Computed values

crystal; system; functional; distance d_CM along the surface normal from the sheet's mid-plane to the centre of mass [angstrom]; centre-of-mass distance from the centre of the defect measured parallel to the sheet [angstrom]; acute angle between the line from the molecule's Cl to its H and the sheet's normal [degrees]; sum of the net atomic Bader charges in the molecule [e]; d_min(H_mol–N_sheet) [angstrom]; Cl-H bond length in the molecule [Å]
isolated HCl molecule on unsupported graphene with a V_6 pore (one hexagon removed) lined by 6 N atoms in place of C; translocation transition state; r2SCAN+rVV10; 0.00; 0.05; 90; -0.01; 1.65; 1.310